clean InP(001)-2×4 with mixed dimers, reaction PH2C(CH3)3(g) → PHC(CH3)3* + H* (dissociative adsorption; PHC(CH3)3 goes to the In atom and H to the P atom) at the two atoms of one dimer (bare In and bare P), 2.77 nm² cell | r2SCAN+rVV10 | d(P–In) at the TS (bond formed): 2.58 Å | d(H–P) at the TS (bond formed): 1.72 Å | transition-state interatomic distance of the P–H bond broken in the reaction: 1.76 Å | lower bound on the imaginary frequency of the transition state: 929 1/cm